Compound; Method; Remark; Result
amorphous Sn0.39Zn0.39Ga0.22O1.5; DFT-r2SCAN; a learned potential made the glass; static dielectric constant 14.7
amorphous La44Zr35Al21 oxynitride with 50% N; r2SCAN+rVV10; a learned potential made the glass; "density 5.455 g/cm³; Young's modulus 95.7 GPa; mean coordination of the cations 5.42; mean bond length 2.291 Å; formation energy -2.53 eV/atom"
amorphous Nb54Hf46 oxide; r2SCAN with HSE06's shift; a learned potential made the glass; "calculated Tauc gap 4.34 eV; refractive index at 633 nm 2.151"
amorphous Si0.43La0.35Ta0.22OxNy (N/(N+O) = 0.34); DFT-r2SCAN; a learned potential made the glass; formation energy -2.538 eV/atom
amorphous Ga15Ge8Te77; r2SCAN with HSE06's shift; a learned potential made the glass; refractive index at 1550 nm 4.179
amorphous Hf0.87Si0.13OxNy (N/(N+O) = 0.07); r2SCAN+rVV10; a learned potential made the glass; "density 8.725 g/cm³; Young's modulus 149 GPa; mean coordination of the cations 6.06; mean bond length 2.069 Å; formation energy -3.47 eV/atom"
amorphous Si0.54Al0.46OxNy (N/(N+O) = 0.45); DFT-r2SCAN; a learned potential made the glass; static dielectric constant 8.72
amorphous Si0.57Zr0.17Al0.14Ti0.12O1.93; DFT-r2SCAN; a learned potential made the glass; static dielectric constant 7.09
amorphous In0.44Zn0.41Sn0.15O1.37; r2SCAN+rVV10; a learned potential made the glass; "density 6.332 g/cm³; Young's modulus 107 GPa; mean coordination of the cations 5.07; mean bond length 2.086 Å; formation energy -1.69 eV/atom"
amorphous Hf0.44Ta0.33Y0.23O2.05; r2SCAN with HSE06's shift; a learned potential made the glass; "calculated Tauc gap 5.01 eV; refractive index at 633 nm 2.103"
amorphous Si59B23C18 at 2.551 g/cm³; r2SCAN+rVV10; a learned potential made the glass; "Young's modulus 169 GPa; mean bond length 2.065 Å; formation energy 0.291 eV/atom; pressure -0.95 GPa"
amorphous Hf0.59La0.2Si0.11Al0.1OxNy (N/(N+O) = 0.45); r2SCAN with HSE06's shift; a learned potential made the glass; "calculated Tauc gap 3.58 eV; refractive index at 633 nm 2.284"
amorphous Hf0.83Ba0.17O1.83; DFT-r2SCAN; a learned potential made the glass; static dielectric constant 17.5
amorphous In40Al38Sn22 oxide; r2SCAN with HSE06's shift; a learned potential made the glass; "calculated Tauc gap 2.79 eV; refractive index at 633 nm 1.945"
amorphous In58Sn26Ga16 oxide; DFT-r2SCAN; a learned potential made the glass; static dielectric constant 16.1
amorphous Si0.55Li0.33Y0.12O1.445; r2SCAN+rVV10; a learned potential made the glass; "density 2.762 g/cm³; Young's modulus 70.4 GPa; mean coordination of the cations 4.15; mean bond length 1.845 Å; formation energy -2.98 eV/atom"
amorphous Ge37Se63; r2SCAN with HSE06's shift; "a learned potential made the glass; this method failed a lab check: Tauc gap, between like materials"; calculated Tauc gap 1.34 eV
amorphous Zr0.61Hf0.2Y0.19OxNy (N/(N+O) = 0.23); DFT-r2SCAN; a learned potential made the glass; static dielectric constant 23.7
amorphous Si0.55Al0.32La0.13OxNy (N/(N+O) = 0.28); DFT-r2SCAN; a learned potential made the glass; static dielectric constant 9.68
amorphous Zr0.41Hf0.39Nb0.2O2.1; r2SCAN with HSE06's shift; a learned potential made the glass; "calculated Tauc gap 4.38 eV; refractive index at 633 nm 2.190"
amorphous Si85B15 oxynitride with 50% N; r2SCAN+rVV10; a learned potential made the glass; "density 2.646 g/cm³; Young's modulus 153 GPa; mean coordination of the cations 3.85; mean bond length 1.661 Å; formation energy -1.86 eV/atom"
amorphous As21Ge20Se39S20; r2SCAN+rVV10; a learned potential made the glass; "density 3.878 g/cm³; Young's modulus 16.8 GPa; mean coordination 2.61; mean bond length 2.361 Å; formation energy -0.153 eV/atom"
amorphous Al0.74Mg0.18Ba0.08OxNy (N/(N+O) = 0.13); DFT-r2SCAN; a learned potential made the glass; static dielectric constant 9.65
amorphous Al0.73Hf0.27OxNy (N/(N+O) = 0.17); DFT-r2SCAN; a learned potential made the glass; static dielectric constant 11.9
amorphous Zn0.6Sn0.4O1.4; r2SCAN with HSE06's shift; a learned potential made the glass; refractive index at 633 nm 2.099
amorphous Si0.74Y0.17Al0.09OxNy (N/(N+O) = 0.69); r2SCAN+rVV10; a learned potential made the glass; "density 3.457 g/cm³; Young's modulus 184 GPa; mean coordination of the cations 4.43; mean bond length 1.896 Å; formation energy -1.80 eV/atom"
amorphous Al0.71Si0.18B0.11O1.59; r2SCAN with HSE06's shift; a learned potential made the glass; "calculated Tauc gap 5.99 eV; refractive index at 633 nm 1.608"
amorphous B51C14N35 (ρ = 2.341 g/cm³); DFT-r2SCAN; a learned potential made the glass; static dielectric constant 8.19
amorphous Hf0.17W0.09Te0.74O2.09; r2SCAN with HSE06's shift; a learned potential made the glass; "calculated Tauc gap 3.60 eV; refractive index at 633 nm 2.142"
amorphous Si0.8Ca0.13B0.07O1.835; r2SCAN with HSE06's shift; a learned potential made the glass; "calculated Tauc gap 6.97 eV; refractive index at 633 nm 1.500"
amorphous Sn0.5Al0.4Ge0.1O1.8; r2SCAN with HSE06's shift; a learned potential made the glass; refractive index at 633 nm 1.912
amorphous Ta61Ba39 oxide; DFT-r2SCAN; a learned potential made the glass; static dielectric constant 14.7